HSE06 predicts that a nearest-neighbor Al_{Zr}–Ta_{Hf} pair in HZO [Pc] (polar orthorhombic phase, Hf and Zr in alternate (001) planes, charge -1, spin 1/2, about C1 symmetry, nucleus: Hf with 7 O at 2.09 to 2.32 Å, 3.42 Å from the atom with the most spin) (remark: hardly checked against measurements for such a metal; the isotropic part lacks core polarization) has a principal ¹⁷⁷Hf hyperfine value (smallest in size) of 9.68 MHz, a principal ¹⁷⁷Hf hyperfine value (middle in size) of 11.0 MHz and a principal ¹⁷⁷Hf hyperfine value (largest in size) of 11.4 MHz.
HSE06 gives S on O's site next to W on Hf's site in monoclinic HfO2 [P21/c] (charge 0, spin 1, on the O site with 3 Hf at a mean 2.08 Å, about C1 symmetry, nucleus: Hf with 6 O at 2.03 to 2.34 Å and 1 S at 2.39 Å, 4.4 Å from the atom with the most spin) (remark: hardly checked against measurements for such a metal; the isotropic part lacks core polarization) a principal ¹⁷⁷Hf hyperfine value (smallest in size) of 10.2 MHz, a principal ¹⁷⁷Hf hyperfine value (middle in size) of 10.6 MHz and a principal ¹⁷⁷Hf hyperfine value (largest in size) of 12.7 MHz.
HSE06 predicts that a nearest-neighbor Al_{Si}–N_{O} pair in zircon-type hafnium silicate (charge +3, spin 1/2, about C1 symmetry, nucleus: Hf with 8 O at 2.07 to 2.64 Å, 3.44 Å from the atom with the most spin) (remark: the isotropic part lacks core polarization) has a principal ¹⁷⁷Hf hyperfine value (smallest in size) of 3.83 MHz, a principal ¹⁷⁷Hf hyperfine value (middle in size) of 4.03 MHz and a principal ¹⁷⁷Hf hyperfine value (largest in size) of 7.93 MHz.